Calculated properties

A neutral C vacancy (next to 4 Sn) in Sn2Si2CGe3 [Cmm2] (32-atom cell, from the pure elements) was studied in PET-OMAD-S (machine-learned potential), where its formation energy equals -1.42 eV.

Within rev-vdW-DF2, TaV3Te8 [#166] is found to have a volume of 26.1 Å³/atom.